DFT results

With MACE-MPA-0 (machine-learned potential), we obtain for Mg3CdZn2O6 (Cm) (+2.4% biaxial strain in the (001) plane) a strain energy of 7.344 meV/atom and a mean biaxial stress (tension positive) of 3.631 GPa.